Simulation summary

| Formula | Space group | System | Method | Remark | Conduction band minimum below the vacuum level [eV] |
|---|---|---|---|---|---|
| In2Ga2STe5 | Cm | (010) surface, 6.2 Å film | HISS | doubtful: the cells may differ in a second way, such as a distortion that only some of them made, so their differences needn't come from the stated change | 3.89 |